First-principles data

When sulfur incorporated on the arsenic sublattice (SAs) in Ba2Ca2As2O (I4/mmm, #139) (on 1 of 10 sublattice sites) is calculated with HSE, the energy of substitution is -0.63 eV.

We ran HSE on cobalt incorporated on the iron sublattice (CoFe) in CuAl2-type FeGe2 (on 1 of 8 sublattice sites) and found that its mean density of states in a window of roughly ±0.4 eV centred on EF is 0.242 states/eV per atom, its spin polarisation near the Fermi level is 35.75 %, its net μ_spin per cell is 17.58 Bohr magnetons and its highest spin magnetic moment among all atomic sites is 2.891 Bohr magnetons.

We ran HSEsol on SrPd2Ga(10-10) (P6_3/mmc, #194) (11.3 Å thin film) and found that its workfunction is 3.35 eV.

We ran LDA on Sn3Sb2As (I4/mmm, #139) and found that its mean density of states in a window of roughly ±0.2 eV centred on EF is 0.467 states/eV per atom.

We ran r²SCAN on the (100) surface of HfIr2In (I4/mmm) (8.6 Å film) and found that its avg. NN distance rNN is 2.723 Å, its film thickness (nucleus to nucleus) is 7.354 Å and its closest atom–atom distance is 2.627 Å.

When a neutral tantalum vacancy (VTa) (site 2 of 4) in Ta4NbCN4 (P3m1, #156) (40-atom supercell) is calculated with AM05, the mean density of states in a window of roughly ±0.4 eV centred on EF is 0.349 states/eV per atom.

We ran HSE on MgYPd(001) (Pnma, #62) (12.8 Å thin film) and found that its theoretical energy gap is 0.00 eV.

When the (110) surface of InGaP2 (Pmc21) (10.3 Å film) is calculated with r²SCAN, the E_vac − E_CBM is 3.73 eV.